At the r2SCAN+rVV10 level, Ir incorporated on the As sublattice in As$_2$Se$_3$ (space group C2/m) (4i lattice site, nearest-neighbour shell of 6 Se atoms, mean separation 2.68 Å) (remark: this charge state isn't settled) shows a Bader charge on Ir for defect charge state q = -2 of 0.26 e.
According to r2SCAN, Ir on Ga's site in α-Ga2O3 (space group R-3c) has a Bader charge on Ir for defect charge state q = +3 of 2.26 e, a Bader charge on Ir for defect charge state q = +2 of 2.06 e, a Bader charge on Ir for defect charge state q = +1 of 1.79 e and a Bader charge on Ir for defect charge state q = 0 of 1.41 e.